Computed values

With r2SCAN meta-GGA, we obtain for Pd2Se3 [Pmmn, no. 59] an upper d-band edge (occupied states) of -1.24 eV.